Computed values

Crystal & Space group & Case & Method & Remark & Result \\
\hline
RhGaCl6 & C2, no. 5 & - & r2SCAN+rVV10 & - & mean atomic volume 22.3 A^3/atom \\
CoNbAs & Pnma, no. 62 & dilute Ni impurity & r²SCAN & it replaces Co; with a chemical potential of 0.0 eV for the replaced atom & enthalpy of solution from the pure element -0.14 eV \\
MgSiP2 & Pna21, no. 33 & antisite silicon on the magnesium sublattice, at the chemical potential limit most favorable to the defect & r2SCAN with HSE06 band edges & further charges may be stable & E_form (EF at midgap) 1.28 eV \\
CdHgTe2 & Cm, no. 8 & - & r2SCAN+rVV10 & - & shortest Cd–Te bond length 2.82 Å; shortest Hg–Te bond length 2.83 Å \\